Computed values

Task: estimate the DFT (PBE) result for SrTi2GeO6 (#123) (remark: doubtful).
Answer: hole mass (harmonic mean over directions) 1.287 m_e

Q: What does DFT (PBEsol) give for CdMg3O4 (#6)?
A: The hole mass (harmonic mean over directions) is 1.186 m_e.

Task: estimate the PW91 result for InGaAlP3 (#21).
Answer: hole mass (harmonic mean over directions) 0.249 m_e

Q: What does optB88-vdW give for Ga2AlBN4 (#156)?
A: The hole mass (harmonic mean over directions) is 0.856 m_e.